DFT results

| crystal | space group | case | functional | calculated widest gap near the Fermi level [eV] | calculated gap between filled and empty levels [eV] |
|---|---|---|---|---|---|
| monoclinic Cs3RbAg2P2 | #6 | neutral vacant phosphorus site (VP) (9-fold site), 32-atom cell | SCAN+rVV10 | 1.099 | 0.000 |